We ran HSE06+SOC on the In₀.₄₃₇₅Al₀.₅₆₂₅As₀.₄₃₇₅P₀.₅₆₂₅/In₀.₃₁₂₅Ga₀.₆₈₇₅As heterojunction, pseudomorphic on GaAs(001) and found that its electron barrier from the first layer into the second is -0.422 eV.
We ran HSE06+SOC on the In₀.₅Al₀.₃₁₂₅Ga₀.₁₈₇₅P/GaAs heterojunction, pseudomorphic on GaAs(110) and found that its electron barrier from the first layer into the second is -0.300 eV.
When the Al₀.₃₁₂₅Ga₀.₆₈₇₅As₀.₅₆₂₅P₀.₄₃₇₅/In₀.₄₃₇₅Al₀.₅₆₂₅P heterojunction, pseudomorphic on GaAs(001) is calculated with HSE06+SOC, the electron barrier from the first layer into the second is -0.103 eV.
We ran HSE06+SOC on the AlAs₀.₈₁₂₅Sb₀.₁₈₇₅/Al₀.₂₅Ga₀.₇₅As₀.₈₁₂₅Sb₀.₁₈₇₅ heterojunction, pseudomorphic on AlAs₀.₈₁₂₅Sb₀.₁₈₇₅(001) and found that its electron barrier from the first layer into the second is -0.063 eV.